Simulation summary

Q: What does GGA-PBEsol give for Na on the Ca site (NaCa) (site 1 of 2) in monoclinic Ca2Al3Si4 (space group P21) (on 1 of 8 sublattice sites)?
A: The electronic density of states near the Fermi level (within about 0.4 eV) is 0.352 states/eV per atom.

Q: What does HSE give for the (010) surface of orthorhombic Ga5P3As2 (space group Imm2) (film thickness 9.8 Å)?
A: The VBM depth below vacuum is 5.64 eV.

Q: What does PBEsol+D3(BJ) give for a sheet of Ga2SeS (space group Pm) (1 layer)?
A: The reciprocal of the direction-averaged inverse hole effective mass is 2.948 m_e.

Task: estimate the SCAN+rVV10 result for the (11-20) surface of rhombohedral Ta2RuNiSi2 (space group R3m) (film thickness 8.1 Å).
Answer: electron affinity (EA) 4.44 eV

Q: What does MGGAC give for the (110) surface of cubic AuAgSb (space group F-43m) (film thickness 13.6 Å)?
A: The electronic density of states near the Fermi level (within about 0.2 eV) is 0.401 states/eV per atom.

Task: estimate the SevenNet-0+D3(BJ) (machine-learned potential) result for monoclinic MgSnPAs (space group Cc).
Answer: incompressibility 57 GPa

Task: estimate the r²SCAN result for the (100) surface of CaNi2Ga2 (space group I4/mmm) (8.1 Å film).
Answer: average nearest-neighbour interatomic distance 2.481 angstrom, extent of the slab's atomic coordinates along the surface normal 6.205 angstrom and smallest interatomic separation 2.293 angstrom

Task: estimate the r2SCAN+rVV10 result for the (001) surface of Y3AlSe2 (space group Immm) (19.0 Å film) (remark: doubtful: it includes the strain energy of another functional's geometry).
Answer: surface formation energy 1.20 J m⁻²

Q: What does GGA-PBEsol give for Sb on the S site (SbS) (site 2 of 5) in trigonal CdZn7S5Se3 (space group P3m1) (on 1 of 15 sublattice sites) (remark: doubtful: the moment doesn't fit the electron count, so bands are partly filled on this k-mesh)?
A: The cell spin magnetic moment is 0.748 μ_B and the largest local spin magnetic moment μ_spin is 0.170 μ_B.

Q: What does r²SCAN give for the (100) surface of tetragonal Au2Cu2SnBi (space group I4mm) (film thickness 8.4 Å)?
A: The average nearest-neighbour interatomic distance is 2.653 angstrom, the extent of the slab's atomic coordinates along the surface normal is 6.663 angstrom and the smallest interatomic separation is 2.558 angstrom.

Q: What does r²SCAN give for the (101) surface of RhCu4Zn5 (space group P4/mmm) (5.8 Å film)?
A: The average nearest-neighbour interatomic distance is 2.470 angstrom, the extent of the slab's atomic coordinates along the surface normal is 5.591 angstrom and the smallest interatomic separation is 2.416 angstrom.

Task: estimate the HSE result for P on the S site (PS) in orthorhombic Ti3S (space group Cmcm) (on 1 of 6 sublattice sites).
Answer: electronic density of states near the Fermi level (within about 0.4 eV) 0.438 states/eV per atom

Task: estimate the HSE result for the (100) surface of Pb4SnS3Se2 (space group Imm2) (8.4 Å film).
Answer: calculated direct gap E_g,dir 1.763 eV

Task: estimate the HSE result for tetragonal La2Pt3NiSi4 (space group P-4m2).
Answer: electronic density of states near the Fermi level (within about 0.4 eV) 0.407 states/eV per atom

Task: estimate the HSE06+D3(BJ) result for a freestanding sheet of monoclinic Hf4VS8Se2 (space group Cm) (1 layer thick).
Answer: largest local spin magnetic moment μ_spin 1.114 μ_B

Q: What does r2SCAN+rVV10 give for the (101) surface of tetragonal Hf5Fe4Pd (space group P4/mmm) (film thickness 6.0 Å) (remark: doubtful: it includes the strain energy of another functional's geometry)?
A: The surface formation energy is 2.99 J m⁻².